Calculated properties

When an O atom (bonded to 2 In and 1 Ga; 3.48 Å from the defect) at interstitial H (charge -1; as a hydroxyl; nearest metals Ga at 2.5 Å, In at 2.6 Å, In at 2.9 Å, Ga at 2.9 Å and In at 3.0 Å) in InGaZnO4 in a low-density amorphous state at 5.24 g/cm³ is calculated with r2SCAN (remark: such values missed their lab check; a learned potential made the glass; metals trap two of the electrons, and in HSE06 such forms are almost never as stable as charge +1; includes a lasting rearrangement of the glass), the ¹⁷O quadrupolar coupling constant C_Q is 5.48 MHz and the electric field gradient asymmetry parameter is 0.57.